DFT results

compound & symmetry & case & functional & average outward breathing displacement of the defect's nearest neighbours [Å] & max. displacement of host atoms [Å] \\
\hline
S₃SeSn₂ & Imm2 & neutral Sn vacancy defect (v_Sn) (next to 5 S and 1 Se), supercell of 24 atoms & DFT (PBEsol) & -0.367 & 2.241 \\
Mo₂N₅Nb₂Ti & P3m1 & neutral Ti-on-Mo antisite (Ti_Mo) (site 1 of 2), supercell of 40 atoms & DFT (PBE) & -0.006 & 0.017 \\
AlGaInP₃ & P3m1 & neutral Ga-on-In antisite (Ga_In) (site 2 of 2), supercell of 36 atoms & DFT (PBE) & -0.138 & 0.165 \\
Cd4ZnTe5 & Cm & neutral Te vacancy (site 1 of 5), 30-atom cell & DFT (r2SCAN) & -0.416 & 0.835 \\